At the LDA level, B6 Nd1 (space group Pm-3m) shows a bulk modulus of 190 GPa. Experimentally, B6 Nd1 (Pm-3m) has a bulk modulus of 205 GPa (single crystal, 200 K, ultrasonic).
At the vdW-DF2 level, PbBrF (space group P4/nmm) shows an elastic modulus C33 of 28.7 GPa, an elastic modulus C44 of 14.6 GPa and an elastic modulus C66 of 22.4 GPa.